Computed values

compound; symmetry; system; method; remark; result; experimental value
La1 Lu1 Te6; Amm2; -; PBE+D3(BJ); -; average DOS within approximately ±0.2 eV of the Fermi level 0.245 states/eV per atom; -
Al1 Cl6 Ga1; C2; -; PBEsol+D3; -; hole conductivity effective mass (directional harmonic mean) 1.504 m_0; -
MoTeSe; C2/m; sheet, 1 layer; rev-vdW-DF2; -; average electron effective mass 0.57 m_0; -
hcp elemental ruthenium; P6_3/mmc; neutral V_Ru, 36-atom host supercell, chemical potentials taken from the elemental phases; SevenNet-l3i5 (machine-learned potential); -; defect formation energy 1.61 eV; -
PdNi; R-3m; (10-10) surface, 5.4 Å film; DFT-PBEsol; -; "average DOS within approximately ±0.2 eV of the Fermi level 1.692 states/eV per atom; degree of spin polarisation around E_F -73.08 %; maximum site-projected spin moment 0.886 μB"; -
Al1 In1 N6 Sc4; Cmmm; -; PBE+rVV10L; doubtful; average electron effective mass 0.26 m_0; -
B3 aluminium antimonide; -; -; PBE+D3(BJ); -; hole conductivity effective mass (directional harmonic mean) 0.180 m_0; hole mass 0.4 m_e (mean value)
moganite (silicon(IV) oxide); -; (001)-oriented surface, 3.4-Å-thick slab; WC; doubtful: it includes the strain energy of another functional's geometry; surface formation energy 0.94 J/m²; SiO2 (phase not stated): mean surface energy 0.307 J/m² (silica)
CaF2-type cobalt disilicide; -; (110)-oriented surface, 3.8-Å-thick slab; DFT-PBE; -; average DOS within approximately ±0.2 eV of the Fermi level 0.637 states/eV per atom; -
Ti4CN; C2/m; (100) surface, 4.5 Å film; DFT (LDA); -; workfunction 4.10 eV; -
Pb2ZrSnO6; P4mm; -; DFT-PBEsol; -; V/N 14.1 Å3/atom; -
C3 Mo3 N1 Ti1; P3m1; -; DFT-PBEsol; -; "average DOS within approximately ±0.4 eV of the Fermi level 0.510 states/eV per atom; enthalpy of mixing ΔH_mix from the P-6m2 end members TiMo3N4 and TiMo3C4 11.86 meV atom⁻¹"; -
rhombohedral chromic chloride; R-3; sheet, 2-layer; DFT (LDA); -; E_vac − E_CBM 5.18 eV; -
Au2 La1; Imma; neutral V_Au, 24-site supercell; SCAN; -; average DOS within approximately ±0.4 eV of the Fermi level 0.695 states/eV per atom; -
H4 Li3 Na1; Pm-3m; -; DFT (LDA); doubtful: it includes the strain energy of another functional's geometry; formation enthalpy -0.43 eV per atom; -
As1 Ga2 In2 N3; Cm; -; DFT-PBE; doubtful: it includes the strain energy of another functional's geometry; formation enthalpy 0.15 eV per atom; -